compound; space group; case; theory; calculated largest eigenvalue gap in the neighborhood of the Fermi level [eV]; calculated energy of the lowest unoccupied state relative to the highest occupied state [eV]
monoclinic Al3GaAs2P2; #6; neutral P(Al) center (site 3 of 3), 32-atom host supercell; HSE06@PBE; 0.816; 0.533
trigonal SnBa2Te3; #164; neutral v(Te) center (next to 6 Ba), 24-atom host supercell; HSE06 hybrid DFT; 1.656; 0.000
monoclinic VGa4O8; #12; -; r2SCAN meta-GGA; 1.222; 0.953
monoclinic Bi3Sb3Se2Te7; #8; S(Se) center (next to 1 Bi and 2 Sb), on 1 of 6 sublattice sites; HSE06+D3(BJ); 0.592; 0.592